{"compound": "Zn2GaPN4", "space_group": "I-4", "system": "Si_{N}", "method": "the study of a defect (r2SCAN, along one configuration coordinate)", "width of the defect's emission band at half its height, at 300 K [eV]": 0.45, "defect's Huang-Rhys factor": 7.3}